DFT results

At the r2SCAN shifted to the HSE06 gap level, pseudo-hollandite TlCr5S8 shows a theoretical E_onset − E_g of 0.50 eV, a photon energy hν at the 10 per micron onset of direct absorption of 2.58 eV, a direct optical absorption coefficient α at λ = 589 nm of 0.00 per μm and a photovoltaic efficiency limit of a 0.5 μm film from direct optical transitions of 12.1 %.
According to r2SCAN+rVV10 shifted to the HSE06 gap, parapierrotite (TlSb5S8) has a theoretical E_onset − E_g of 0.05 eV, a photon energy hν at the 10 per micron onset of direct absorption of 2.43 eV, a direct optical absorption coefficient α at λ = 589 nm of 0.00 per μm and a photovoltaic efficiency limit of a 0.5 μm film from direct optical transitions of 18.0 %.
At the r2SCAN+rVV10 shifted to the HSE06 gap level, PbBi2S4 in Pnma shows a theoretical E_onset − E_g of 0.38 eV, a photon energy hν at the 10 per micron onset of direct absorption of 2.28 eV, a direct optical absorption coefficient α at λ = 589 nm of 3.2 per μm and a photovoltaic efficiency limit of a 0.5 μm film from direct optical transitions of 19.6 %.
According to r2SCAN+rVV10 shifted to the HSE06 gap, Ba3Bi2S7 (barium bismuth sulfide) in C2/m has a theoretical E_onset − E_g of 0.13 eV, a photon energy hν at the 10 per micron onset of direct absorption of 3.18 eV, a direct optical absorption coefficient α at λ = 589 nm of 0.00 per μm and a photovoltaic efficiency limit of a 0.5 μm film from direct optical transitions of 10.7 %.
At the r2SCAN+rVV10 shifted to the HSE06 gap level, ordered Mg0.5Zn0.5Te in Pmn2_1 shows a theoretical E_onset − E_g of 0.06 eV, a photon energy hν at the 10 per micron onset of direct absorption of 3.47 eV, a direct optical absorption coefficient α at λ = 589 nm of 0.00 per μm and a photovoltaic efficiency limit of a 0.5 μm film from direct optical transitions of 7.8 %.
According to r2SCAN+rVV10 shifted to the HSE06 gap, Rb2K2P3 (rubidium potassium phosphide) in Cmcm has a theoretical E_onset − E_g of 0.23 eV, a photon energy hν at the 10 per micron onset of direct absorption of 0.98 eV and a photovoltaic efficiency limit of a 0.5 μm film from direct optical transitions of 18.5 %.
According to r2SCAN shifted to the HSE06 gap, Ag(O2)F in C222_1 has a theoretical E_onset − E_g of 0.12 eV, a photon energy hν at the 10 per micron onset of direct absorption of 2.49 eV, a direct optical absorption coefficient α at λ = 589 nm of 0.00 per μm and a photovoltaic efficiency limit of a 0.5 μm film from direct optical transitions of 13.0 %.
At the r2SCAN+rVV10 shifted to the HSE06 gap level, Bi2AlS4Cl in C2/m shows a theoretical E_onset − E_g of 0.34 eV, a photon energy hν at the 10 per micron onset of direct absorption of 3.34 eV, a direct optical absorption coefficient α at λ = 589 nm of 0.00 per μm and a photovoltaic efficiency limit of a 0.5 μm film from direct optical transitions of 7.0 %.
According to r2SCAN shifted to the HSE06 gap, TbSF in P4/nmm (remark: 4f levels left out) has a theoretical E_onset − E_g of 0.45 eV, a photon energy hν at the 10 per micron onset of direct absorption of 4.10 eV, a direct optical absorption coefficient α at λ = 589 nm of 0.00 per μm and a photovoltaic efficiency limit of a 0.5 μm film from direct optical transitions of 9.8 %.
At the r2SCAN+rVV10 shifted to the HSE06 gap level, FrAgPuSe3 (francium silver plutonium selenide) in Cmcm shows a theoretical E_onset − E_g of 0.33 eV, a photon energy hν at the 10 per micron onset of direct absorption of 1.53 eV, a direct optical absorption coefficient α at λ = 589 nm of 21 per μm and a photovoltaic efficiency limit of a 0.5 μm film from direct optical transitions of 22.2 %.
At the r2SCAN shifted to the HSE06 gap level, Rb2HgF8 (rubidium mercury fluoride) in C2/m shows a theoretical E_onset − E_g of 0.24 eV, a photon energy hν at the 10 per micron onset of direct absorption of 2.71 eV, a direct optical absorption coefficient α at λ = 589 nm of 0.00 per μm and a photovoltaic efficiency limit of a 0.5 μm film from direct optical transitions of 4.1 %.
According to r2SCAN+U shifted to the HSE06 gap, Sr2CoMoO6 in P-1 has a theoretical E_onset − E_g of 0.33 eV, a photon energy hν at the 10 per micron onset of direct absorption of 2.95 eV, a direct optical absorption coefficient α at λ = 589 nm of 0.00 per μm and a photovoltaic efficiency limit of a 0.5 μm film from direct optical transitions of 6.7 %.
According to r2SCAN shifted to the HSE06 gap, CoCr2Se4 (cobalt chromium selenide) in C2/m has a theoretical E_onset − E_g of 0.12 eV, a photon energy hν at the 10 per micron onset of direct absorption of 1.59 eV, a direct optical absorption coefficient α at λ = 589 nm of 32 per μm and a photovoltaic efficiency limit of a 0.5 μm film from direct optical transitions of 29.7 %.
According to r2SCAN+rVV10 shifted to the HSE06 gap, LaSe2I2 in P-1 has a theoretical E_onset − E_g of 0.04 eV, a photon energy hν at the 10 per micron onset of direct absorption of 2.44 eV, a direct optical absorption coefficient α at λ = 589 nm of 3.2 per μm and a photovoltaic efficiency limit of a 0.5 μm film from direct optical transitions of 20.7 %.
At the r2SCAN shifted to the HSE06 gap level, Ba2Cu3O5 (barium copper oxide) in Cmmm shows a theoretical E_onset − E_g of 0.59 eV, a photon energy hν at the 10 per micron onset of direct absorption of 2.99 eV, a direct optical absorption coefficient α at λ = 589 nm of 0.00 per μm and a photovoltaic efficiency limit of a 0.5 μm film from direct optical transitions of 3.8 %.
At the r2SCAN+rVV10 shifted to the HSE06 gap level, RbKGeSe2S in C2/m shows a theoretical E_onset − E_g of 0.59 eV, a photon energy hν at the 10 per micron onset of direct absorption of 3.53 eV, a direct optical absorption coefficient α at λ = 589 nm of 0.00 per μm and a photovoltaic efficiency limit of a 0.5 μm film from direct optical transitions of 6.1 %.